Calculated properties

CuPSe (space group Pnma) by DFT-r2SCAN -> unscreened plasma energy (minimum over polarisation directions) 1.20 eV
Tl/Cd2SeTe(001) Schottky contact by DFT-r2SCAN -> specific interface energy γ_i 0.06 J/m^2
PdRhIrO6 (space group P-31c) by DFT-r2SCAN -> main component V_zz of the EFG tensor at Ir 9.13 ×10²¹ V/m², EFG asymmetry parameter η at the Ir site 0.00, abs(C_Q) for Ir 180 MHz, position of the highest-frequency peak in the iridium NQR spectrum 90.1 MHz
ZrIrSi (space group Pnma) by DFT-r2SCAN -> main component V_zz of the EFG tensor at Ir -10.1 ×10²¹ V/m², EFG asymmetry parameter η at the Ir site 0.66